When SrMg6Ga2 in P4/mmm is calculated with PBEsol+D3(BJ), the density of states within about 0.4 eV of the Fermi energy is 0.378 states/eV per atom.

We ran PBEsol on HfZrV2Ge2 in P4mm and found that its density of states within about 0.4 eV of the Fermi energy is 0.476 states/eV per atom, its ω_max(Γ) of the simulation cell is 318.2 cm^-1 and its mixing enthalpy with respect to P4/nmm HfVGe and P4/nmm ZrVGe is 0.498 meV/atom.

We ran PBEsol on La3LuCu4O4 in I4mm and found that its density of states within about 0.4 eV of the Fermi energy is 0.217 states/eV per atom.

We ran r2SCAN+rVV10 on PbSi6C2Ge5 in R3m and found that its density of states within about 0.4 eV of the Fermi energy is 0.069 states/eV per atom.

We ran r2SCAN+D3(BJ) on WTiZrSnS8 in P-1 and found that its density of states within about 0.4 eV of the Fermi energy is 0.337 states/eV per atom.

We ran PBEsol on IrNiCuAl3 in P4mm and found that its density of states within about 0.4 eV of the Fermi energy is 0.268 states/eV per atom and its ω_max(Γ) of the simulation cell is 407.5 cm^-1.

When MgCdRh2Ge in Cm is calculated with HSE06, the density of states within about 0.4 eV of the Fermi energy is 0.344 states/eV per atom and the ω_max(Γ) of the simulation cell is 330.6 cm^-1.

When AgCuAlTe3 in P1 (same cell size and shape as AgMnAlTe3) is calculated with r2SCAN, the density of states within about 0.4 eV of the Fermi energy is 0.540 states/eV per atom and the ω_max(Γ) of the simulation cell is 288.4 cm^-1.

We ran r2SCAN on Be2Ru in P63/mmc and found that its density of states within about 0.4 eV of the Fermi energy is 0.602 states/eV per atom.

We ran optPBE-vdW on LaPtGa3 in Fmm2 and found that its density of states within about 0.4 eV of the Fermi energy is 0.454 states/eV per atom.

When In3Al3N5As in P3m1 is calculated with r2SCAN, the density of states within about 0.4 eV of the Fermi energy is 0.121 states/eV per atom.

We ran mBEEF on SmRh3C in Pm-3m (remark: doubtful: the cell isn't fully relaxed) and found that its density of states within about 0.4 eV of the Fermi energy is 1.146 states/eV per atom, its spin polarization ratio near the Fermi energy is 71.60 % and its maximum local spin moment is 5.308 Bohr magnetons.